First-principles data

Q: What does scalar-relativistic r2SCAN give for the Sc + Mo system (two neutral atoms in free space) (for the lowest-energy unrestricted determinant found)?
A: The net number of unpaired spins (0.6 Å apart) is 1, the net number of unpaired spins (0.7 Å apart) is 1, the net number of unpaired spins (0.8 Å apart) is 1, the net number of unpaired spins (0.9 Å apart) is 1, the net number of unpaired spins (1 Å apart) is 1 and the net number of unpaired spins (1.1 Å apart) is 1.

Task: estimate the scalar-relativistic Hartree-Fock result for the H + Ir system (two neutral atoms in free space) (for the lowest-energy unrestricted determinant found) (remark: unlike r2SCAN's).
Answer: net number of unpaired spins (0.6 Å apart) 2, net number of unpaired spins (0.7 Å apart) 2 and net number of unpaired spins (0.8 Å apart) 2

Task: estimate the scalar-relativistic Hartree-Fock result for the Mo + Tc system (two neutral atoms in free space) (for the lowest-energy unrestricted determinant found) (remark: unlike r2SCAN's).
Answer: net number of unpaired spins (0.45 Å apart) 5

Task: estimate the scalar-relativistic r2SCAN result for an isolated pair of neutral Li and Bi atoms (lowest electronic state found, spin-unrestricted).
Answer: net number of unpaired spins (0.125 Å apart) 0.00, net number of unpaired spins (0.15 Å apart) 0.00, net number of unpaired spins (0.2 Å apart) 0.00, net number of unpaired spins (0.25 Å apart) 0.00, net number of unpaired spins (0.3 Å apart) 0.00 and net number of unpaired spins (0.35 Å apart) 0.00